First-principles data

According to r²SCAN, B2C2Sr in I4/mcm has a hole mass (harmonic mean over directions) of 0.517 m_e, a shear modulus (Hill average) of 98.39 GPa, a Young's modulus (Hill average) of 237.4 GPa, an elastic constant C11 of 380.6 GPa, an elastic constant C12 of 192.9 GPa and an elastic constant C13 of 23.40 GPa.
At the SG4 level, Sr5N2SeS in Cm shows a hole mass (harmonic mean over directions) of 1.784 m_e and an energy of mixing from Sr5N2S2 and Sr5N2Se2 in the C2/m structure of 2.092 meV/atom.
According to rVV10, ClFH8N2 in F-43m has a hole mass (harmonic mean over directions) of 1.775 m_e.
At the r²SCAN+D3(BJ) level, a sheet of Bi2Sb4Se3Te6 in Cm (1 layer) (remark: doubtful) shows a hole mass (harmonic mean over directions) of 0.443 m_e.